DFT results

crystal; symmetry; functional; density of states within about 0.2 eV of the Fermi level [states/eV per atom]
Mo2CrNbN4 (molybdenum chromium niobium nitride); No. 164; r2SCAN+rVV10; 0.427